Calculated properties

formula, method, remark, result
silver cobalt oxide (10-12) (P6₃/mmc)/magnesium selenide (100) (Fm-3m) interface, r2SCAN+rVV10, -, W_sep 1.02 J/m^2; shortest distance across the interface 1.95 angstrom; interface dipole barrier 0.44 eV
P-4m2 InGaP2(112) [zincblende (110)] on P-4m2 Si3Ge(112) [diamond structure (110)], r2SCAN+rVV10, not checked against measurements, VBO (InGaP₂ − Si₃Ge) -0.42 eV; CBO (InGaP₂ − Si₃Ge) 0.50 eV
yttrium tetraboride (100) (P4/mbm)/iron(111) (Im-3m) interface, r2SCAN+rVV10, -, W_sep 3.25 J/m^2; shortest distance across the interface 1.99 angstrom; ΔΦ (YB₄ relative to Fe) -0.02 eV
fluorite-type calcium fluoride (111)–platinum(001) interface, r2SCAN+rVV10, -, interface spacing 2.43 angstrom